Computed values

- tetragonal Al5HfRh2 (I4/mmm), neutral interstitial Al, simulation box of 40 atoms: DFT (r2SCAN) maximum atomic displacement in the host lattice 1.166 Å
- triclinic BrCl3CuFe (P1), neutral Fe antisite on the Cu site, simulation box of 24 atoms: HSEsol theoretical highest occupied to lowest unoccupied eigenvalue gap 0.768 eV, total spin moment per cell 3 μ_B, largest single-site spin moment (m_max) 3.943 μ_B
- monoclinic Ga2IrSr2 (C2/m), (010)-oriented surface, film 8.7 angstroms in thickness: hybrid DFT (HSE06) (remark: doubtful: it includes the strain energy of another functional's geometry) surface energy γ 0.8 J/m2
- Au5Cu3 (Cmmm), Ni substituting for Au (site 1 of 3), 1 in 20: DFT (r2SCAN) substitutional energy 0.2 eV
- orthorhombic CoGeNi (Pmc21), neutral Ge monovacancy (next to 3 Co and 7 Ni), 24 atoms per supercell, pure elements as reference: DFT (r2SCAN) (remark: doubtful) ΔEf 0.9 eV
- trigonal Ca3N2 (P-3m1), (11-20)-oriented surface, film 11.5 angstroms in thickness: DFT-PBEsol surface energy γ 1.1 J/m2
- tetragonal AlIn2Sc5 (I4/mmm): r2SCAN+D3(BJ)-ATM theoretical band gap 0.0 eV
- monoclinic CdMgTe4Zn2 (Pm): DFT-PBEsol B0 43 GPa